{"compound": "Y6SiP2Te3", "space_group": "C2/m, no. 12", "method": "r2SCAN+rVV10", "Y 4d electron count per atom (filled states)": 2.0, "Si 3p electron count per atom (filled states)": 3.3, "mean energy of the filled silicon 3p states measured from the Fermi level [eV]": -1.85, "P 3p electron count per atom (filled states)": 4.0, "mean energy of the filled phosphorus 3p states measured from the Fermi level [eV]": -3.28, "Te 5s electron count per atom (filled states)": 1.6}
{"compound": "FeSrSbO5", "space_group": "C2/c, no. 15", "method": "r2SCAN+U", "ΔEf [eV atom⁻¹]": -2.18}
{"compound": "indium bismuthide", "space_group": "Fm-3m, no. 225", "method": "r2SCAN+rVV10", "reflectance at a wavelength of 450 nm [%]": 82, "reflectance at a wavelength of 550 nm [%]": 84, "reflectance at a wavelength of 633 nm [%]": 83, "reflectance at a wavelength of 650 nm [%]": 83}
{"compound": "Zr6Pd7Al16", "space_group": "Fm-3m", "method": "r²SCAN", "incompressibility [GPa]": 141}
{"compound": "BaSrLaBiO6", "space_group": "Pc", "method": "r²SCAN", "elastic constant C11 [GPa]": 167, "elastic constant C12 [GPa]": 92.4, "elastic constant C13 [GPa]": 72.7, "elastic constant C22 [GPa]": 178, "elastic constant C23 [GPa]": 66.9, "elastic constant C33 [GPa]": 164}
{"compound": "NpRb2Br4F2", "space_group": "C2/m, no. 12", "method": "r2SCAN+U", "Br 4p electron count per atom (filled states)": 5.5, "occupied Br 4p band center relative to the valence band maximum [eV]": -1.53, "F 2p electron count per atom (filled states)": 5.4, "occupied F 2p band center relative to the valence band maximum [eV]": -4.10}
{"compound": "ZnCu2Ni", "space_group": "I-4m2, no. 119", "method": "r²SCAN", "reflectance dip wavelength [nm]": 690, "reflectivity at the bottom of the spectral dip [%]": 62}
{"compound": "InMn2BiO6", "space_group": "R3, no. 146", "method": "r2SCAN+U", "minimum Mn–O interatomic distance [Å]": 1.91, "minimum In–O interatomic distance [Å]": 2.16, "minimum Bi–O interatomic distance [Å]": 2.36}
{"compound": "V2FeNaO7", "space_group": "C2, no. 5", "method": "HSE06", "calculated smallest valence-to-conduction band separation at the same k-point [eV]": 3.82}
{"compound": "Nb2LaGe2", "space_group": "I4/mmm, no. 139", "method": "r²SCAN", "reflectance dip wavelength [nm]": 470, "reflectivity at the bottom of the spectral dip [%]": 49}
{"compound": "BaSrSn3", "space_group": "Cmcm", "method": "r²SCAN", "plasma frequency [eV]": 2.78, "root-mean-square Fermi velocity [×10⁵ m/s]": 5.64, "resistivity–mean free path product (ρλ) [×10⁻¹⁶ Ω m²]": 37.9, "lowest Drude plasma frequency [eV]": 1.60, "plasma frequency along the direction where it is highest [eV]": 3.43, "ρλ product along the best axis [×10⁻¹⁶ Ω m²]": 25.8}
{"compound": "Cd2Rb3F7", "space_group": "I4/mmm, no. 139", "method": "r²SCAN", "energy above hull (E_hull) [meV per atom]": 0.0, "atomization energy per atom [eV atom⁻¹]": 3.62, "calculated density [g/cm^3]": 4.62}
{"compound": "Y5Ir4Pd", "space_group": "P4/mmm", "method": "r²SCAN", "incompressibility [GPa]": 129}
{"compound": "InRhNi2Sc4", "space_group": "R-3m, no. 166", "method": "r²SCAN", "reflectance dip wavelength [nm]": 440, "reflectivity at the bottom of the spectral dip [%]": 38}
{"compound": "ZrHfCSb", "space_group": "P63mc, no. 186", "method": "r²SCAN", "magnitude of the Sb quadrupole coupling constant [MHz]": 246, "maximum antimony nuclear quadrupole resonance (NQR) frequency [MHz]": 73.7}
{"compound": "iron monotelluride", "space_group": "Cmme, no. 67", "method": "r2SCAN+rVV10", "pressure coefficient of the band gap dE_g/dP [meV/GPa]": -75.7, "calculated slope of Eg versus the natural logarithm of volume [eV]": 1.69, "calculated hydrostatic deformation potential of the lowest direct gap (dE/d ln V) [eV]": 1.54, "relative change in magnetic moment per unit volumetric strain, (dM/M)/(dV/V)": 0.21, "bulk modulus [GPa]": 22.3}
{"compound": "AlNiNb", "space_group": "I4mm, no. 107", "method": "r²SCAN", "cell volume per atom [Å³/atom]": 14.0}
{"compound": "Sr2InZrO6", "space_group": "P21/c", "method": "r²SCAN", "calculated band gap of the insulating spin channel [eV]": 5.48}
{"compound": "Sr5As4", "space_group": "Cmce", "method": "r2SCAN+rVV10", "effective hole mass along the crystallographic c axis [mₑ]": 0.45, "mh* along b [mₑ]": 0.79}
{"compound": "CuCaBaTe3", "space_group": "Cmcm, no. 63", "method": "HSE06", "calculated band gap Eg [eV]": 0.00}
{"compound": "Cu2PdIn", "space_group": "F-43m", "method": "r²SCAN", "smallest copper–copper separation d_min [Å]": 2.67, "minimum Cu–In interatomic distance [Å]": 2.67, "minimum Cu–Pd interatomic distance [Å]": 2.67}
{"compound": "Zr4SiC2S", "space_group": "P-6m2, no. 187", "method": "r²SCAN", "ρ × λ (worst axis) [×10⁻¹⁶ Ω m²]": 39.7}
{"compound": "MnTe6O13", "space_group": "R-3", "method": "r2SCAN+U", "largest sphere-integrated spin magnetic moment [μ_B]": 4.22}
{"compound": "CaSr5", "space_group": "Amm2, no. 38", "method": "r²SCAN", "D(EF) [per eV per atom]": 0.48}